Simulation summary

DFT-HSE06 run on an interstitial N2 molecule in amorphous Ga-Zn oxide (Ga:Zn = 5:1), at a site beside a void where it rests at charge 0 as an N2 molecule, with N bonded to no metal, and N bonded to no metal, Fermi level at the conduction band minimum, against N2 gas (remark: a learned potential made the glass; not checked against measurements; without dispersion; one site in one model) finished: formation energy (charge 0) = 1.52 eV
rev-vdW-DF2 run on Al/Ni-terminated NiAl(110) with adsorbed CH3CCCCH3 (remark: this method missed its lab check) finished: formation energy (against CH4(g) and H2(g)) = 5.32 eV
r2SCAN+rVV10//rev-vdW-DF2 run on CH3C(C)N adsorbed on Mo(321) (remark: the same calculation in rev-vdW-DF2 missed its lab check) finished: formation energy (against CH4(g), NH3(g) and H2(g)) = 1.83 eV
rev-vdW-DF2 run on CH2N(CH2)CHC(CH2)O_ads on copper (111) (remark: this method missed its lab check) finished: formation energy (against CH4(g), H2O(g), NH3(g) and H2(g)) = 7.01 eV
r2SCAN+rVV10//rev-vdW-DF2 run on Si-terminated TiSi(210) slab with SiBr2Cl adsorbed (bulk axes b < c < a) (remark: the same calculation in rev-vdW-DF2 missed its lab check; some starts fell apart, so it may be short-lived) finished: formation energy (against HCl(g), SiH4(g), HBr(g) and H2(g)) = -4.17 eV
optB88-vdW//rev-vdW-DF2 run on SiHBr_ads on tungsten (110) (remark: the same calculation in rev-vdW-DF2 missed its lab check) finished: formation energy (against SiH4(g), HBr(g) and H2(g)) = -2.74 eV
r2SCAN+rVV10//rev-vdW-DF2 run on CHOH adsorbed on Co/Si-terminated CoSi2(110) (remark: the same calculation in rev-vdW-DF2 missed its lab check) finished: formation energy (against CH4(g), H2O(g) and H2(g)) = 1.43 eV
HISS run on interstitial Cl in non-crystalline In-Zn oxide of metal ratio In:Zn = 1:3, at a site where it rests at charge -1 as a chloride ion, with Cl bonded to Zn at 2.26 Å, Zn at 2.62 Å, Zn at 2.79 Å, In at 2.83 Å, Fermi level at the conduction band minimum, against ½Cl2 (remark: a learned potential made the glass; not checked against measurements; one site in one model; includes a lasting rearrangement of the glass) finished: formation energy (charge -1) = -0.56 eV
HISS run on interstitial hydrogen near the interface between amorphous HfO2 and monolayer MoS2, 4.3 Å into the amorphous HfO2 from interface 1, bonded to 1 Hf + 1 O at charge +1, bonded to 2 Hf at charge -1, Fermi level at the VBM of monolayer MoS2, against H2 molecules (remark: one site in one model; not checked against measurements) finished: formation energy (charge +1) = -2.31 eV, formation energy (charge 0) = 2.77 eV
optB88-vdW//rev-vdW-DF2 run on CH3CH2C(O)CHCHC_ads on rhodium (211) (remark: the same calculation in rev-vdW-DF2 missed its lab check) finished: formation energy (against CH4(g), H2O(g) and H2(g)) = 4.56 eV
rev-vdW-DF2 run on SiCl2I on Si-terminated tetragonal MoSi2(112) (remark: this method missed its lab check; some starts fell apart, so it may be short-lived) finished: formation energy (against HCl(g), SiH4(g), HI(g) and H2(g)) = -3.52 eV
rev-vdW-DF2 run on Ir(hfac)(CO) adsorbed on Ir(111), hfac: hexafluoroacetylacetonate (remark: this method missed its lab check) finished: formation energy (against Ir(s), CH4(g), H2O(g), HF(g) and H2(g)) = 10.58 eV
RPBE run on ruthenium adatom on the (10-12) face of hcp ruthenium, in a larger cell of 128 sites, ideal cut, lowest-energy termination (remark: not checked against measurements; uses lower magnetic states in which it wasn't relaxed) finished: formation energy (against the bulk) = 0.43 eV
DFT-HSE06 run on single F-for-O substitution in a low-density model of amorphous InGaZnO4 at 5.53 g/cm³, O site with bonds to Zn (1.84, 1.87 Å) and In (2.11 Å) before defect formation, εF at the CBM, μ = ½E(F2) and ½E(O2) (remark: a learned potential made the glass; not checked against measurements; one site in one model; may include the glass's own relaxation; includes a lasting rearrangement of the glass) finished: formation energy (charge +1) = -1.24 eV
HSE06 (relaxed in HSE06) run on substitutional N on the O site in amorphous In-Ga-O (In:Ga = 3:1), O site with bonds to Ga (1.81, 1.99 Å) and In (2.10 Å) before defect formation, εF at the CBM, μ = ½E(N2) and ½E(O2) (remark: a learned potential made the glass; not checked against measurements, and a related check on crystals missed; one site in one model; includes a lasting rearrangement of the glass) finished: formation energy (charge -1) = 3.88 eV
DD-PBE0 run on Cl_i in a-In-Ga-Zn-O (In:Ga:Zn = 1:1:4), mean over sites, Fermi level at the conduction band minimum, against ½Cl2 (remark: a learned potential made the glass; not checked against measurements) finished: formation energy (charge -1) = -1.58 eV